First-principles data

compound  symmetry  functional  result
monoclinic BeV2Si21O48  C2, monoclinic  hybrid DFT (HSE06)  calculated band gap 4.02 eV
cubic Ag3AlO4(110)  P-43n, cubic  DFT (r2SCAN)  surface energy 0.80 J/m²